DFT results

* Lu7YO12 [I212121]: r2SCAN ΔH_f -3.86 eV/atom
* Sc8CS4 [R-3m]: r2SCAN NN Sc–C separation 2.30 angstrom, NN Sc–S separation 2.51 angstrom